DFT results

Ce3Ga [Pm-3m, No. 221] | GGA-PBEsol | volume 23 Å³ per atom
InGaAlAs3 [P3m1, No. 156] | rSCAN | volume 25 Å³ per atom
rock-salt thorium monocarbide | MS2 | volume 19 Å³ per atom
CoAg [P3m1, No. 156] | EAM (force field) | volume 14 Å³ per atom